Computed values

formula & system & method & remark & result \\
\hline
Sn on B's site beside O on N's site in free-standing monolayer h-BN & - & r²SCAN+rVV10 & - & stable defect charge q (E$_F$ = midgap) 0.00 e \\
gas-phase reaction [Zn(Me-amd)2]2 → 2 Zn(Me-amd)2 & Me-amd: N,N'-dimethylacetamidinato & PBE0-D3(BJ) & not checked against measurements & reaction entropy at 298 K and 1 bar 221 J/(mol K) \\
reaction Hf(N(CH3)2)(NH3)(Cp)* → Hf(HN(CH3)2)(NH2)(Cp)* on Hf/N-terminated HfN(100) & - & optB88-vdW//rev-vdW-DF2 & the same calculation in rev-vdW-DF2 missed its lab check; only an estimate, as no saddle converged & intrinsic activation energy of the surface step, from the adsorbed reactant 1.36 eV \\
exit-channel complex of the protolysis CrO$_2$Cl$_2$(g) + N$_2$H$_4$(g) → CrO$_2$(NH$_2$NH)Cl(g) + HCl(g) & S = 0 & ωB97X-D3(BJ) & spin-contaminated & relative entropy at 298 K and 1 bar (vs. separated reactants) -127.7 J/(mol K); Hirshfeld partial charge summed over the first reactant's atoms -0.46 e; magnitude of the fragment spin population of reactant 1 0.86 \\
a-InZnO (In:Zn = 1:2) & Zn atom (bonded to 4 O; 2.09 Å from the defect) at an O vacancy holding one H (charge +1; as H on metal; the missing O was bonded to 5 Zn; nearest metals Zn at 1.9 Å, Zn at 2.0 Å, Zn at 2.1 Å, Zn at 2.4 Å and Zn at 2.5 Å) & HSE06 on r²SCAN geometries & such values missed their lab check; a learned potential made the glass & ⁶⁷Zn quadrupolar coupling constant C_Q 23.2 MHz \\
aqueous cleavage of the Si-Si bond of SiH(OH)-Si on an edge of a ten-atom silicon cage capped with H, as on a (100) face (a cluster model of silicon), by F⁻ with NH$_4$⁺ & with 3 extra water molecules treated explicitly, 1 mol L⁻¹ preassembled etchant, via an associative pathway & r²SCAN-D4/SMD//B3LYP-D4 & this method missed its lab check; B3LYP-D4 and ωB97M-V disagree, so the saddle may be misplaced & Gibbs free energy of activation ΔG‡ at 25 °C for the greatest climb from the reactants or any previously reached minimum 49.0 kJ mol⁻¹; log10 of the per-bond transition state theory rate in s⁻¹ at 25 °C with 1 M preformed etchant complex 4.2 \\
single Nb-for-Rh substitution 0.5 Å deep in Si-terminated RhSi(011) (MnP prototype) & lattice parameters b < a < c & rev-vdW-DF2 & this method missed its lab check on pure metals & substitutional energy of Nb at the Rh site (μ_Nb and μ_Rh from the pure solids) 1.81 eV; energy of segregation from the corresponding site 3.3 Å deep to this site (negative if favorable) 0.15 eV \\
clean Ru(0001) surface & C atom (bonded to 2 H, N and C; C-N 1.45 Å, C-C 1.53 Å) of intact adsorbed Zr(NEtMe)4, surface concentration Γ = 0.63 nm⁻² & r²SCAN ΔSCF on r²SCAN+rVV10 geometries & not checked against measurements; the hole is probably overscreened in this small cell; a charge-transfer final state, so the main line may lie higher & core-level C 1s binding-energy shift (relative to C bonded to 2 H, N and C in gaseous Zr(NEtMe)4, after adding the adsorbate-free surface's work function) 0.36 eV; final-state (screening) part of the C 1s shift (relative to C bonded to 2 H, N and C in gaseous Zr(NEtMe)4, after adding the adsorbate-free surface's work function) -1.37 eV \\
dissociation of adsorbed TiBr$_4$ into TiBr$_3$* and Br* on Al-terminated Al$_3$Ti(110) bearing 7.1 CH$_3$ per nm² & periodic surface cell of 1.4 square nanometres & RPBE//rev-vdW-DF2 & the layer has a lower arrangement that the search missed; the search may have missed a lower arrangement of the layer; the layer is metastable; getting through the layer probably has a higher barrier & apparent activation barrier, referenced to the gas-phase reactant 3.69 eV \\
bare β-Si3N4(0001) & C atom (bonded to 2 H, N and C; C-N 1.50 Å, C-C 1.52 Å) of intact adsorbed Zr(NEtMe)4, coverage 0.67 per nm² & r²SCAN ΔSCF on r²SCAN+rVV10 geometries & not checked against measurements; the surface is metastable, as it has a lower form; partly dissociated, with a bond stretched by over 18% & C 1s BE shift vs. the C bonded to C, N and 2 H in tetrakis(ethylmethylamino)zirconium vapour -0.15 eV; initial-state part of the C 1s shift (relative to C bonded to 2 H, N and C in gaseous Zr(NEtMe)4) 0.98 eV; final-state (screening) part of the C 1s shift (relative to C bonded to 2 H, N and C in gaseous Zr(NEtMe)4) -1.13 eV \\
γ-InSe (R3m) with 3.12 % of the Se atoms substituted by P, i.e. 5.3×10²⁰ P per cm³ & bulk van der Waals crystal, ordered neutral dopants on the site next to 3 In in the layer's lower half along z, lattice fixed at undoped-host r2SCAN+rVV10 values, 3m site, without spin-orbit coupling & LAK on r²SCAN+rVV10 geometries & the same calculation in HSE06 missed its lab check; another form is close in energy, and other methods may prefer it & rigid-band blue shift of the absorption edge of the undoped host at the same hole density 0.598 eV; Drude effective mass for an equal density of holes in the rigid bands of the undoped host 0.560 m₀; rigid-band unscreened plasma energy of the pristine host at equal hole density 1.14 eV \\
gas-phase protolysis MoHCp(CO)3 + HCOOH → MoH(HCOO)(CO)3 + CpH & - & r²SCAN-D4//ωB97X-D3(BJ) (ωB97X-V for some structures) & the same calculation in ωB97M-V missed its lab check on transition metals' reaction enthalpies & H(products) − H(reactants) at 298 K 112.7 kJ mol⁻¹ \\